Calculated properties

| Formula | Space group | System | Theory | Remark | Result |
|---|---|---|---|---|---|
| a rearranged form of bare β-Si3N4(0001), after replacing 2.0 N per nm² by 3 Br each | - | 1.50 nm² cell | r2SCAN+rVV10 | a rebuilt layer, which a real surface needn't reach; from a provisional projection | mean ICOHP for Br-Si pairs where the added Br binds to 1 Si -7.11 eV; ICOBI-derived mean bond order of Br–Si bonds formed by added Br having 1 Si in the first coordination shell 0.92 |
| HfZrO4 | Pc | Si-on-Hf substitution adjacent to an Al-on-Hf substitution, polar orthorhombic phase, Hf and Zr in alternate (001) planes, charge 0, spin 1/2, about C1 symmetry, nucleus: O with 1 Hf at 2.05 Å, 1 Al at 2.08 Å, 1 Zr at 2.17 Å and 1 O at 2.19 Å, 2.19 Å from the atom with the most spin | HSE06 | a lower, rearranged state exists | ¹⁷O A-tensor eigenvalue of smallest magnitude -30.6 MHz; intermediate-magnitude principal value of the ¹⁷O hyperfine tensor -31.8 MHz; ¹⁷O A-tensor eigenvalue of largest magnitude -168 MHz; core contribution to the ¹⁷O Fermi contact term 38.7 MHz |
| α-Al2O3 | - | Sc-on-Al substitution, charge -1, spin 1/2, about C1 symmetry, nucleus: O with 4 Al at 1.85 to 1.97 Å, 3.32 Å from the atom with the most spin, mean of 2 alike | HSE06 | - | ¹⁷O hyperfine coupling (Axx + Ayy + Azz)/3 -17.0 MHz; electron–nuclear dipolar coupling constant T for ¹⁷O (A∥ = A_iso + 2T) -1.16 MHz; ¹⁷O NQCC 2.33 MHz; η 0.39; Voronoi spin population of the atom 0.021 electrons; s contribution to the site's PAW-sphere spin magnetisation 0.002 electrons |
| SiCl4 adsorbed on Si-terminated tetragonal MoSi2(112) precovered with 3.6 (Cp) per nm² | - | 1.65 nm² cell | optB88-vdW//rev-vdW-DF2 | the same calculation in rev-vdW-DF2 missed its lab check on clean surfaces; the search may have missed a lower arrangement of the layer; the clean surface's cell may differ in width | change in adsorption energy relative to the clean surface (positive = weaker binding) 0.00 eV |
| bare Rh(111) slab | - | C atom (in C8H13Pt; bonded to H, 2 C and Pt; one of 4 alike) of the adsorbed product of the step Pt(MeCp)Me3 → Pt(MeCp)Me2* + Me*, surface concentration Γ = 1.01 nm⁻² | r2SCAN+rVV10 | the product may have lower forms | length of the C–H bond 1.08 Å; minimum C–C bond length 1.42 Å; longest C-C bond distance 1.43 Å; length of the C–Pt bond 2.30 Å; height along the surface normal, measured from the adsorbate-free slab's topmost heavy atom 5.5 Å |
| bare Al(111) slab | - | surface Al atom (bonded to 6 Al, and to F of the adsorbate; 0.4 Å above the adsorbate-free surface's top heavy atom; one of 2 alike) beside reacted XeF2 (split into Xe (with no bond to the surface) and 2 × F (on Al)), surface concentration Γ = 0.91 nm⁻² | r2SCAN+rVV10 | other products may be lower | minimum Al–Al bond length 2.86 Å; longest Al-Al bond distance 2.87 Å; Al–F bond length to the adsorbate 1.68 Å |
| AlN | - | Ti-on-Al substitution, charge state -1, 2 unpaired electrons, free-carrier scattering neglected, defect concentration 1 × 10²⁰ cm⁻³, directionally averaged | HSE06 (partly with r2SCAN force constants) + T-matrix and Boltzmann transport | the same calculation in r2SCAN missed its lab check on dopants that give free carriers; the defect's scattering is probably a little low; leaves out scattering by the defect's spin or reorientation | κ_lat at 300 K with boundary scattering (L = 20 nm) 28.8 W/mK; κ_lat at 300 K with boundary scattering (L = 100 nm) 58.9 W/mK; κ_lat at 300 K with boundary scattering (L = 1000 nm) 95.1 W/mK |
| wurtzite ZnO | P63mc | N on O's site next to a vacancy of Zn, net spin 1 μB at charge 0 and 2 μB at charge -1, in a metastable form at charge 0 | HSE06 | one charge is never the lowest (negative U); may be a broken-symmetry spin state; such barriers missed their lab check, and real ones can be far lower | Marcus activation energy for hole capture by the defect in charge state -1 0.00 eV |
| In_P in the vicinity of the Al2O3/InP(001) (In-terminated) interface | - | 7.8 Å into the InP from interface 2, the lower cation-terminated (001) face of InP against Al2O3, at a site bonded to 4 In | HISS | one site in one model; includes a wider rearrangement of the stack; its depth differs with its charge; the same calculation in HSE06 missed its lab check | effective correlation energy U_eff at charge state +3 -0.24 eV |
| gaseous AlH3 | - | name: aluminium trihydride | binary-encounter-Bethe (BEB) theory on G0W0 levels//ωB97X-D3(BJ) | not checked against measurements | electron energy at the ionization cross section maximum 54 eV |
| NbP | I4_1md | suspended (100)-oriented film, 1.84 nm in thickness,, thickness of 11 atomic planes | RPBE on rescaled r2SCAN geometries | this method missed its lab check on elements' work functions | electron work function 4.46 eV |
| TiO2 | I4_1/amd | anatase, uniaxial-stress tensile loading along [001] | r²SCAN | past the first instability in r2SCAN | energy relative to the unstrained structure at 17.5% tensile strain 106.3 meV/atom; energy relative to the unstrained structure at 20% tensile strain 133.8 meV/atom; energy relative to the unstrained structure at 22.5% tensile strain 161.7 meV/atom; energy relative to the unstrained structure at 25% tensile strain 189.1 meV/atom |